Computed values

* Al8IrNi8Si2 [R3m, rhombohedral]: r2SCAN meta-GGA formation energy from the elements -0.6 eV/atom
* Br2Cl14CsMg5Rb5 [I4mm, tetragonal]: r2SCAN+rVV10 formation energy from the elements -2.2 eV/atom